Calculated properties

HSE06 + spin-orbit coupling run on BiGaZrO5 (C2/c), hole transport finished: maximum PF/τ at 300 K with a Seebeck coefficient of at least 100 μV/K in magnitude = 5.2 ×10¹⁰ W/(m K² s)
r2SCAN+U run on NiTeO4 (P2_1/c), at T = 300 K finished: lattice component of thermal conductivity (κl) = 20 W m⁻¹ K⁻¹, lattice thermal conductivity κl in the absence of isotopic disorder = 20 W m⁻¹ K⁻¹, κL at 100 nm grain size = 12 W m⁻¹ K⁻¹, lattice thermal diffusivity = 7.1 mm²/s, volumetric heat capacity at constant volume = 2.76 MJ/(m³ K), heat-capacity-weighted anharmonic linewidth (% of frequency) = 0.91
r2SCAN run on silica (SiO2) (Cc), O 1s XPS peak, reference: IrO2, in space group 136 finished: EB measured from E_VBM = 529.71 eV, core-level shift (CLS) = -0.29 eV, ΔBE (initial-state contribution) = -3.89 eV, final-state relaxation component of ΔBE = 3.60 eV
r2SCAN + spin-orbit coupling run on WC-type NbN (P-6m2) (remark: The undoped crystal's own electrons and holes change the coefficient by 10 μV/K or more up to 10²⁰ per cm³ at 300 K, up to 10²¹ at 600 K and up to 10²¹ at 900 K, and the second set's often at heavier doping and lower temperature too. Those values hang on the overlap, and on giving electrons and holes the same relaxation time. r2SCAN can close a real gap. HSE06 gives these bands no gap) finished: intrinsic carrier concentration at 300 K = 3.6e+20 cm⁻³, intrinsic carrier concentration at 600 K = 4.2e+20 cm⁻³, intrinsic carrier concentration at 900 K = 5.2e+20 cm⁻³